Simulation summary

According to PBEsol+D3(BJ), C$_{10}$H$_6$Cl$_2$N$_2$S$_2$ (P$\bar{1}$) (at 1 GPa) has a hole mass (harmonic mean over directions) of 4.015 m_e.
According to EV93, C$_6$H$_{12}$N$_2$PdS$_4$ (P$\bar{1}$) has a hole mass (harmonic mean over directions) of 3.250 m_e.
According to DFT-r2SCAN, CdAlCl$_5$ (Immm) (remark: doubtful) has a hole mass (harmonic mean over directions) of 1.909 m_e.
According to DFT-r2SCAN, CaSeO3 (P21/c) (+1.5% biaxial strain in the (010) plane, other dimensions held) (remark: doubtful) has a hole mass (harmonic mean over directions) of 3.623 m_e.
At the DFT-PBEsol level, hafnium orthosilicate (I4$_1$/amd) shows a hole mass (harmonic mean over directions) of 2.235 m_e.
At the GAM level, MgGeAl$_2$In$_2$O$_8$ (Cm) shows a hole mass (harmonic mean over directions) of 1.717 m_e.
According to DFT-r2SCAN, CdI2-type silicon disulfide (at 8 GPa) has a hole mass (harmonic mean over directions) of 0.478 m_e.
According to TASK, C$_{10}$H$_8$I$_2$N$_2$Pt (C2/c) (remark: doubtful) has a hole mass (harmonic mean over directions) of 3.625 m_e.
At the DFT-r2SCAN level, Pb$_4$SnSTe$_4$ (R$\bar{3}$m) shows a hole mass (harmonic mean over directions) of 0.140 m_e.
At the r²SCAN+D3(BJ) level, CFN (Imm2) (remark: doubtful) shows a hole mass (harmonic mean over directions) of 4.096 m_e.
At the DFT-PBEsol level, Te2SeSO8 (Cm) (remark: doubtful) shows a hole mass (harmonic mean over directions) of 2.691 m_e.
At the DFT-r2SCAN level, C$_{26}$H$_8$F$_4$N$_4$S$_2$ (P2$_1$/c) (at 1 GPa) (remark: doubtful: the result may have an error that comes from the set-up or the analysis) shows a hole mass (harmonic mean over directions) of 3.771 m_e.
At the r²SCAN+D3(BJ) level, Cs$_2$CdTiO$_4$ (I$\bar{4}$) (remark: doubtful) shows a hole mass (harmonic mean over directions) of 2.713 m_e.
At the DFT (LDA) level, In2AlTeSe2 (Cm) (-2% biaxial strain in the (001) plane) shows a hole mass (harmonic mean over directions) of 0.295 m_e.
According to DFT-r2SCAN, C7H6ClNO2 (P-1) (at 3 GPa) has a hole mass (harmonic mean over directions) of 3.063 m_e.
According to DFT-r2SCAN, tetragonal perovskite strontium stannate (+3% biaxial strain in the (001) plane) (remark: doubtful) has a hole mass (harmonic mean over directions) of 1.678 m_e.